When AlB4N5 (space group I-4, tetragonal) (under 2 GPa pressure) is calculated with DFT (r2SCAN), the change in volume is -0.582 %.